Formula & Method & Binding energy (BE) [meV] & Root-mean-square radius [nm] & Temperature of free-carrier freeze-out [K] \\
\hline
GaAs doped with germanium to a concentration of 1×10¹⁴ cm⁻³ at a strain of +0.3% & VASP (r2SCAN) & 28.2 & 3.53 & 45.3 \\
Zn-doped InP (1.2×10¹⁵ cm⁻³) under +0.52% strain & VASP (r2SCAN) & 38.9 & 2.60 & 74.9 \\